DFT results

monoclinic zirconium dioxide (P2₁/c), Ge–Mg defect pair (Ge_Zr–Mg_Zr), charge -1, spin 1/2, about C1 symmetry, nucleus: Zr with 7 O at 2.09 to 2.21 Å, 3.12 Å from the atom with the most spin by DD-PBE0 on HSE06 geometries (remark: this charge is never the stable one; the isotropic part lacks core polarization) -> axial ⁹¹Zr hyperfine coupling b (A∥ = a + 2b) 0.22 MHz
HfZrO4 (Pc), F on O's site next to N on O's site, polar orthorhombic phase, Hf and Zr in alternate (001) planes, charge -1, spin 1/2, on the O site with 1 Hf and 2 Zr at a mean 2.11 Å and the O site with 2 Hf and 2 Zr at a mean 2.19 Å, about C1 symmetry, nucleus: Zr with 6 O at 2.11 to 2.41 Å and 1 F at 2.17 Å, with the most spin by PBEsol on HSE06 geometries (remark: hardly checked against measurements for such a metal; the orbital term is left out, and may be large; the isotropic part lacks core polarization) -> axial ⁹¹Zr hyperfine coupling b (A∥ = a + 2b) -11.1 MHz